DFT results

GGA-PBEsol run on Mg₂AgAu (space group P4/mmm) (remark: doubtful: the cell and its end members may not have kept one structure) finished: E_mix (ref. MgAu and MgAg, both Pm-3m) = -5.739 meV per atom